Simulation summary

## Ga2B3As3Sb2 (Imm2)
PET-OMat-S (machine-learned potential) results
formation energy: 0.19 eV per atom